compound, symmetry, system, method, remark, distance from W to each of its 4th through 6th closest Al neighbors [Å], W–Al stretching force constant for the 4th to 6th nearest Al atoms [eV/Å²]
wurtzite AlN, P6₃mc, "tungsten interstitial defect, electrically neutral", DFT-PBEsol, "from a small supercell, whose images affect the defect strongly", 2.43, 8.8